Calculated properties

PET-OMAD-S (machine-learned potential) predicts that MgCdO2 in I-42d, tetragonal has an elastic stiffness coefficient c44 of 46.55 GPa, a VRH Poisson's ratio of 0.373, a longitudinal sound velocity vl (polycrystalline) of 5.474 km/s, a polycrystalline shear wave velocity of 2.464 km/s and a Debye temperature from elastic wave velocities of 344.3 K.
PET-MAD-S 1.6 (machine-learned potential) gives PNO in I212121, orthorhombic ((010)-plane biaxial strain: -2%) a volume of 12 Å^3/atom.
MS2 predicts that stannite Cu2HgGeS4 in I-42m, tetragonal has a calculated E_gap of 0.2 eV. In experiments on Cu2HgGeS4 (high-temperature orthorhombic, Pmn21), the band gap is 1.6 eV.
PET-MAD-S 1.6 (machine-learned potential) predicts that Mg3WAs3 in Cmcm, orthorhombic has a volume of 20 Å^3/atom.
DFT-r2SCAN gives wolframite-type indium vanadate a relative energy E_rel (reference: Cmcm structure) of 56.73 meV atom⁻¹.
HSE12 gives rhombohedral Sb in R-3m (-1% biaxial strain in the (11-20) plane) a lowest Γ-point phonon frequency excluding acoustic modes (imaginary reported as negative) of 131.7 cm-1.
EAM (force field) gives PtAu3 in C2/m, monoclinic a volume of 17 Å^3/atom.
DFT-HSE06 gives LiMgPtSb in F-43m, cubic (remark: without LO-TO splitting) a highest Γ-point phonon frequency of 323 cm-1.
DFT-HSE06 predicts that NbZr2Zn3 in P4/mmm, tetragonal has an electronic density of states near the Fermi level (within about 0.4 eV) of 0.435 states/eV per atom and a maximum phonon frequency at Γ (simulation cell) of 238.6 cm-1.
DFT-r2SCAN gives Ge4AsP3 in I4mm, tetragonal (under 3 GPa pressure) (remark: without LO-TO splitting) a highest Γ-point phonon frequency of 344 cm-1.
r2SCAN+D3(BJ) predicts that C2H6Zn in P21/c (at 0.5 GPa) has a volume of 9 Å^3/atom.
PET-MAD-S 1.6 (machine-learned potential) gives CaIr2As2 in I4/mmm a heat of formation of -0.6 eV atom⁻¹.
DFT-r2SCAN gives magnesium germanium nitride in R-3m, rhombohedral ((10-10)-plane biaxial strain: +3%) (remark: without LO-TO splitting) a highest Γ-point phonon frequency of 665 cm-1.
DFT-r2SCAN gives MgAgAl4 in C2/m, monoclinic a unit-cell parameter a of 4.987 Å, a length of lattice vector b of 8.679 Å, a length of lattice vector c of 5.034 Å, a density of 3.885 g/cm3, an average nearest-neighbor distance of 2.848 Å and a ∠(a, c) of the conventional cell of 109.6 degrees.
MS-B86bl predicts that CaFe2HfO6 in R3, rhombohedral (remark: not the ground state) has a heat of formation of -2.2 eV atom⁻¹.
DFT-r2SCAN predicts that Mo2BGe in P63/mmc, hexagonal has a volume of 14 Å^3/atom.
HISS+SOC predicts that In3AlN3Sb in R3m, rhombohedral has a calculated E_gap of 0.0 eV.
DFT-r2SCAN predicts that YIn4GaN6 in C2/m, monoclinic has a hole conductivity effective mass (directional harmonic mean) of 0.448 m_e.
HSE12 gives ruthenium metal in Pm-3n, cubic a lowest Γ-point phonon frequency excluding acoustic modes (imaginary reported as negative) of 70.51 cm-1.
DFT-PBEsol predicts that Cd3Mg3S2Se4 in P3m1, trigonal has a heat of formation of -0.9 eV atom⁻¹.
DFT-r2SCAN predicts that Al2Se5 in I4/m, tetragonal has a lowest Γ-point phonon frequency excluding acoustic modes (imaginary reported as negative) of 93.60 cm-1, a mean high-frequency relative permittivity of 8.183, an orientationally averaged refractive index in the long-wavelength limit of 2.861 and a birefringence n∥ − n⊥ relative to the optic axis of -0.723.
DFT-r2SCAN gives tetragonal perovskite barium plumbate ((100)-plane biaxial strain: -2%) an elastic strain energy of 8.939 meV atom⁻¹ and an average of the two in-plane principal stresses (tension taken as positive) of -4.730 GPa.
r2SCAN+D3(BJ)-ATM gives CaAuZn3 in I4mm, tetragonal a volume of 19 Å^3/atom.
MACE-MPA-0 (machine-learned potential) predicts that Ni2Al2Ge in P-3m1, trigonal (remark: without LO-TO splitting) has a highest Γ-point phonon frequency of 340 cm-1.